SevenNet-l3i5 (machine-learned potential) gives hexagonal Pd₆TlBBi (space group P6̄) a mean atomic volume of 16.4 Å3/atom.